Q: What does r2SCAN meta-GGA give for ThCr2Si2-type Zn₂BaAs₂?
A: The Zn quadrupolar coupling magnitude is 1.30 MHz, the maximum zinc nuclear quadrupole resonance (NQR) frequency is 0.390 MHz, the Vzz(As) is -0.05 ×10²¹ V/m², the asymmetry parameter of the electric field gradient at As is 0.00, the As quadrupolar coupling magnitude is 0.394 MHz and the maximum arsenic nuclear quadrupole resonance (NQR) frequency is 0.197 MHz.

Q: What does r2SCAN meta-GGA give for NiCrSi (P6̄2m)?
A: The Ni quadrupolar coupling magnitude is 5.80 MHz and the maximum nickel nuclear quadrupole resonance (NQR) frequency is 3.24 MHz.